| formula | space group | system | theory | remark | result |
|---|---|---|---|---|---|
| TiV3O8 | Pm | chromium incorporated on the vanadium sublattice (Cr_{V}) (site 1 of 3), 1 in 6 | r2SCAN0 | doubtful | calculated largest gap near EF 3.786 eV |
| ScAgZrSe4 | Imma | neutral Zr vacancy, 28-atom cell | DFT-HSE06 | - | calculated largest gap near EF 0.812 eV; calculated energy separation between the highest filled and lowest empty states 0.000 eV |